Formula & Space group & Functional & Computed G0W0 band gap without excitonic effects [eV] \\
\hline
orthorhombic BaF5Tl & #31 & G₀W₀@r2SCAN, before the exciton & 5.51 \\
trigonal Ge3O8Si & #154 & G₀W₀@r2SCAN, before the exciton & 7.32 \\
triclinic C14H6N6Se & #2 & G₀W₀@r2SCAN, before the exciton & 1.68 \\